Task: estimate the GGA-PBEsol result for hexagonal TaRu₇ [P-6m2].
Answer: cell volume per atom 14 Å3/atom